Computed values

CF4/a-SiO2 with 4.1 surface Si-CH3 groups per nm² (coverage 0.69 per nm², intact) was studied in r2SCAN+rVV10 (remark: not checked against measurements; one small patch, and a learned potential made the glass), where its adsorbate binding energy E_b (more negative = stronger binding) equals -0.33 eV.
Within ωB97X-D3(BJ), gaseous TeHBr⁻ (doublet, anion of: bromohydridotellurium) is found to have a net Hirshfeld charge on the Te atom of -0.36 e, a net Hirshfeld charge on the H atom of -0.03 e, a net Hirshfeld charge on the Br atom of -0.61 e, a Hirshfeld ρ_s(Te) of 0.69, a Hirshfeld ρ_s(H) of 0.01 and a Hirshfeld ρ_s(Br) of 0.30.
an O vacancy near the interface of Al2O3 on GaN(0001) (3.1 Å into the amorphous Al2O3 from interface 1, the Ga face, (0001), of GaN against Al2O3, at a site bonded to 3 Al) was studied in HISS (remark: one site in one model; a metastable level in HSE06; the same calculation in HSE06 missed its lab check), where its trap energy E_T − E_V for the +1/0 transition, with respect to the GaN valence band equals 3.05 eV.
Within RPBE on rescaled r2SCAN geometries, a freestanding (111) thin film (t = 0.18 nm) of molybdenum (#229) (2 atomic layers) is found to have a max. site magnetic moment of 2.39 μB, a lowest site magnetic moment (largest moment taken as positive) of -2.39 μB and a sum of local magnetic moments per 2-atom cell of 0.00 μB.
Within HSE06-D3(BJ)//r2SCAN+rVV10, the reaction PH2* → PH* + H* (decomposition of an adsorbed fragment; the group's H moves to a surface Ge atom that is two bonds from its site, and its P atom bonds to a surface Ge atom that is two bonds from its site) at the two atoms of one dimer (Ge-PH2 and Ge-H) on otherwise adsorbate-free Si(001)-(2×1) capped by one monolayer of Ge (2.36 nm² cell) (remark: r2SCAN+rVV10 missed its lab check on barriers; a spin crossing wasn't calculated; a state with two lone dangling bonds may have a lower, spin-polarized form) is found to have a forward reaction barrier, E_a,fwd of 1.31 eV and an E_a,rev of 0.83 eV.
Within hybrid DFT (HSE06), Y3PbC (Pm-3m) (r2SCAN structure) is found to have a specific Sharvin conductance, (001) plane of 0.367 ×10¹⁵ S/m², a specific Sharvin conductance, (110) plane of 0.344 ×10¹⁵ S/m² and a specific Sharvin conductance, (111) plane of 0.342 ×10¹⁵ S/m².
Within PW6B95-D3(BJ)//ωB97X-D3(BJ), the gas-phase protolysis RuCp2 + HI → RuCpI + CpH (remark: the same calculation in ωB97M-V missed its lab check on activation energies; the saddle lies below the separated products) is found to have a H(TS) − H(separated reactants) at 298 K on the singlet (S = 0) surface of 115.1 kJ/mol.
A C atom (in C9H17HfN2; bonded to 3 H and N; one of 4 alike) of the adsorbed product of the step HfCp(NMe2)3 → Hf(C5H5)(NMe2)2* + NMe2* on clean TiN(100) (coverage 0.86 per nm²) was studied in r2SCAN on r2SCAN+rVV10 geometries (remark: the program warned about the relaxation's electronic state; the product may have lower forms), where its Bader charge on C in the ground state equals 0.32 e and its highest minus lowest initial-state C 1s core-level shift (CLS) among like atoms equals 0.38 eV.
Interstitial Ta in monoclinic HfO2 (P21/c) was studied in DFT (r2SCAN), where its tantalum Bader net charge at a total defect charge of +5 equals 2.85 e, its tantalum Bader net charge at a total defect charge of +4 equals 2.54 e, its tantalum Bader net charge at a total defect charge of +2 equals 1.87 e, its tantalum Bader net charge at a total defect charge of +1 equals 1.57 e, its tantalum Bader net charge at a total defect charge of 0 equals 1.26 e and its tantalum Bader net charge at a total defect charge of -1 equals 1.10 e.
Within hybrid DFT (HSE06), a vacancy on the Ga sublattice in wurtzite gallium mononitride (charge 0, spin 3/2, about C3v symmetry, nucleus: Ga with 4 N at 1.92 to 1.96 Å, 1.92 Å from the atom with the most spin, mean of 6 alike) (remark: the isotropic part lacks core polarization) is found to have a principal value of A(⁶⁹Ga) closest to zero of -30.0 MHz, a ⁶⁹Ga principal hyperfine coupling constant (second largest in magnitude) of -30.8 MHz and a largest-magnitude principal value of the ⁶⁹Ga hyperfine tensor of -31.5 MHz.
Within r2SCAN with semicore states, an O atom (bonded to 2 In, 1 Ga and 1 Zn at 1.88 to 2.25 Å) in low-density a-InGaZnO4 (ρ = 4.75 g/cm³) (defect-free, quenched sample 7) (remark: such values missed their lab check; a learned potential made the glass) is found to have a ¹⁷O quadrupole coupling C_Q (eQV_zz/h) of -2.05 MHz.
NH2NH adsorbed on the Ru(0001) surface with 2.5 preadsorbed acetylacetonate ligands per nm² (1.59 nm² cell, acac: acetylacetonate) was studied in RPBE//rev-vdW-DF2 (remark: the same calculation in rev-vdW-DF2 missed its lab check on clean surfaces; the clean surface's cell may differ in width), where its adsorption energy penalty vs. the clean surface (positive = weaker binding) equals -0.05 eV.
the gas-phase reaction Ti(NMe2)3(OMe) → TiH(NMe2)3 + HCHO was studied in PBE0-D3(BJ) (remark: not checked against measurements), where its ΔrH(298 K) equals 253.8 kJ/mol and its reaction entropy change at 298 K, 1 bar equals 130 J/(mol K).
The reaction SiH2Cl2(g) → SiHCl2* + H* (dissociative adsorption; SiHCl2 goes to the Si adatom and H to the Si rest atom) at an adatom and the nearest rest atom (bare Si and bare Si) on clean Si(111)-(2×2) with adatoms (1.54 nm² cell) was studied in r2SCAN+rVV10 (remark: not checked against measurements), where its adsorption energy before reaction, E(adsorbed) − E(separated) equals -0.38 eV and its product energy referenced to the separated reactants equals -1.90 eV.
Site-exchange disorder in Al3Hf (#139) (D022 structure, long-range order parameter 0.00, where 1 is ordered and 0 random) was studied in r2SCAN on PBEsol geometries (remark: a cell changed shape, which a film might not allow), where its rough proportion of the projected density of states (PDOS) at the Fermi energy due to hafnium equals 74 % and its rough proportion of the projected density of states (PDOS) at the Fermi energy due to aluminum equals 26 %.
Ti in an interstitial position in 4H-carborundum (4H polytype, charge +3, spin 1/2, about Cs symmetry, nucleus: Si with 4 C at 1.84 to 1.97 Å and 1 Ti at 2.54 Å, 2.54 Å from the atom with the most spin) was studied in hybrid DFT (HSE06) (remark: the isotropic part lacks core polarization), where its smallest-magnitude principal value of the ²⁹Si hyperfine tensor equals 3.52 MHz, its intermediate-magnitude principal value of the ²⁹Si hyperfine tensor equals 4.61 MHz and its largest-magnitude principal value of the ²⁹Si hyperfine tensor equals 6.78 MHz.
Within RPBE+D4, the coincidence interface of Si-terminated CoSi2(111) with two sheets of graphene (matched at 3:7 surface cells, rotated by 10.9°, graphene strained by 0.1% and 0.1%) (remark: not checked against measurements; an idealized interface) is found to have a W_sep for cleavage within the CoSi2, interfacial CoSi2 layer left on the interface of 4.55 J/m^2.
*Rh(CH2CHCCH2) → *Rh + *CH2CHCCH2 on Rh(111) was studied in harmonic transition-state theory on r2SCAN+rVV10//rev-vdW-DF2 (remark: the same calculation in rev-vdW-DF2 missed its lab check on barriers; the saddle has no imaginary mode on a rigid slab; the slab's lower magnetic state isn't used), where its log10 of the forward rate constant in s⁻¹ at 200 °C equals 9.0, its log10 of the forward rate constant in s⁻¹ at 300 °C equals 9.6, its log10 of the forward rate constant in s⁻¹ at 400 °C equals 10.1 and its log10 of the backward rate constant in site⁻¹ s⁻¹ at 300 °C and unit coverages equals 11.8.
Within hybrid DFT (HSE06), a Si atom occupying an In lattice site in ordered In0.125Al0.875N (#8) (an ordered alloy) is found to have a Si–N nearest-neighbour bond length for charge +1 of 1.77 Å and a Δr(Si) from the lattice site, q = +1 of 0.03 Å.
Within r2SCAN-D4//PBE0-D3(BJ), the gas-phase reaction MoCl6 + NH3 → MoCl5(NH2) + HCl (remark: not checked against measurements; the barrier from the reactants' complex may be much higher) is found to have a H_TS − ΣH(separated reactants) at 298 K, one step of 48.2 kJ/mol.
Within DFT (r2SCAN), t-Hf0.5Zr0.5O2:Ba (P42/nmc) with 3.12% Ba on the cation sublattice and 1.56% charge-compensating V_O on the O sublattice (stress-free, one quasi-random Zr16Hf15BaO63 cell) (remark: the same calculation in r2SCAN+rVV10 missed its lab check; the tetragonal cell is distorted, and is tetragonal only on average) is found to have a mean strain-clamped static permittivity, electronic plus ionic of 33.1, a lowest principal static κ at fixed strain of 25.6, an intermediate principal value of the clamped static dielectric tensor of 34.2 and a largest principal static dielectric constant at fixed strain of 39.4.
Within PBEsol + transition-state theory with r2SCAN vibrations, Si on Y's site paired with one Y vacancy in YSi (Cmcm) (remark: the same calculation in r2SCAN missed its lab check on diffusion in compounds; a lower path may exist) is found to have a log10(D_defect,c / cm² s⁻¹) at 300 °C of -16.5.
Within PBE0-D3(BJ)//ωB97X-D3(BJ), VCl2 → VCl + Cl (gas phase) (remark: not checked against measurements) is found to have a BDE(0 K) of 4.71 eV.
Within RPBE//rev-vdW-DF2, CH3N(C)CH2CNCH3 adsorbed on the Co(0001) surface (remark: the same calculation in rev-vdW-DF2 missed its lab check) is found to have an E_form (ref. CH4(g), NH3(g), H2(g)) of 7.61 eV.